## boron nitride (F$\bar{4}$3m, #216), vanadium on the B site, lowest formation energy configuration for each q
HSE06 results
remark: it may have changed its form; not checked against measurements
strain-induced shift in formation energy for the lowest-energy defect orientation, uniaxial stress along [110], +1% strain, q = -1, E$_F$ = E$_{VBM}$: -350 meV